| compound | space group | system | theory | calculated smallest direct gap [eV] |
|---|---|---|---|---|
| Ag2CdSiS3Se | Cm | (010) surface, 15.7 Å film | HISS+SOC | 2.693 |
| Na2O4U | Pbam | - | HSE06 | 3.934 |